Computed values

fluorinated monoclinic HfO2(-111), with 18.3 F per nm², one impact of a neutral 50 eV Ne atom, incident along the normal, aimed at a point 0.1 Å from the highest Hf atom, on a line that passes 0.54 Å from F 1.8 Å above the top and 0.10 Å from Hf at the top, slab at 0 K, depths below the host's highest atom, negative above it by r2SCAN molecular dynamics (remark: one trajectory, not a mean) → projectile–nearest-atom separation at 0.6 fs 2.77 Å, projectile–nearest-atom separation at 3.6 fs 2.14 Å, projectile–nearest-atom separation at 6.6 fs 1.53 Å, projectile–nearest-atom separation at 10 fs 1.14 Å, projectile–nearest-atom separation at 15.1 fs 1.85 Å, projectile–nearest-atom separation at 20.7 fs 2.02 Å
bare W(100) surface, one impact of a neutral 25 eV He atom, θ = 0° from the surface normal, impact parameters b1 = 1.86 Å and b2 = 1.91 Å (both top-layer W), T_slab = 0 K, depth = 0 at the topmost host atom, negative above by r2SCAN molecular dynamics (remark: one trajectory, not a mean) → projectile–nearest-atom separation at 0.4 fs 3.51 Å, projectile–nearest-atom separation at 2.3 fs 2.98 Å, projectile–nearest-atom separation at 4.1 fs 2.51 Å, projectile–nearest-atom separation at 6 fs 2.13 Å, projectile–nearest-atom separation at 8 fs 1.90 Å, projectile–nearest-atom separation at 10 fs 1.55 Å
α-cristobalite SiO2(101) surface carrying 4.9 OCH3 per nm², one impact of a neutral 50 eV Ar atom, 0° incidence, line of flight 2.00 Å from a H atom sitting 1.9 Å above the top and 1.51 Å from another H atom sitting 0.6 Å above the top, T_slab = 0 K, depths below the topmost host atom (negative above) by r2SCAN molecular dynamics (remark: one trajectory, not a mean) → projectile–nearest-atom separation at 26.2 fs 1.83 Å, projectile–nearest-atom separation at 30.6 fs 2.05 Å, projectile–nearest-atom separation at 49 fs 2.15 Å, projectile–nearest-atom separation at 68.4 fs 1.47 Å, projectile–nearest-atom separation at 117.7 fs 2.27 Å, projectile–nearest-atom separation at 253.4 fs 2.66 Å
Cu(111) with 9.1 nm⁻² of Cl added to the clean surface, one impact of a neutral 15 eV Ar atom, normal incidence, aimed at a point 0.1 Å from the middle of the widest gap between the top atoms, trajectory passing 0.09 Å from a Cu atom 0.5 Å below the top and 1.39 Å from a Cu atom 2.5 Å below the top, slab at 0 K, depth measured down from the host's highest atom, negative above it by r2SCAN molecular dynamics (remark: one trajectory, not a mean) → projectile–nearest-atom separation at 79.6 fs 3.22 Å, projectile–nearest-atom separation at 98.3 fs 3.41 Å, projectile–nearest-atom separation at 116.6 fs 3.71 Å, projectile–nearest-atom separation at 134.8 fs 4.09 Å
(100)-oriented silicon with 8.5 × 10¹⁴ fluorine atoms/cm² added to its bare p(2×2) asymmetric-dimer surface, one impact of a neutral 25 eV Ar atom, normal incidence, impact parameters 0.78 Å to F (1.4 Å above the surface) and 0.24 Å to Si (0.1 Å below), slab at 0 K, depth measured from the topmost host atom, positive inward by r2SCAN molecular dynamics (remark: one trajectory, not a mean) → projectile–nearest-atom separation at 68.4 fs 2.36 Å, projectile–nearest-atom separation at 109.2 fs 3.44 Å, projectile–nearest-atom separation at 151.1 fs 3.06 Å, projectile–nearest-atom separation at 235.1 fs 3.00 Å, projectile–nearest-atom separation at 277.1 fs 3.52 Å
monolayer hexagonal BN (h-BN), freestanding, one impact of a neutral 25 eV Ar atom, polar angle 0°, aim 0.1 Å from highest B, trajectory clearing a top B by 0.10 Å and a top N by 1.38 Å, T_slab = 0 K, depth origin at the host's highest atom, positive downward by r2SCAN molecular dynamics (remark: one trajectory, not a mean) → projectile–nearest-atom separation at 72.9 fs 3.22 Å, projectile–nearest-atom separation at 107.4 fs 2.84 Å
reconstructed clean β-Si3N4(0001), one impact of a neutral 25 eV Ar atom, along the surface normal, targeted 0.1 Å off the highest Si atom, path 0.10 Å from Si (0.6 Å below the top) and 1.66 Å from N (at the top), 0 K slab, depth zero at the host's highest atom, positive downward by r2SCAN molecular dynamics (remark: one trajectory, not a mean) → projectile–nearest-atom separation at 56.2 fs 2.90 Å, projectile–nearest-atom separation at 75.4 fs 3.28 Å, projectile–nearest-atom separation at 95 fs 3.42 Å, projectile–nearest-atom separation at 114.5 fs 3.78 Å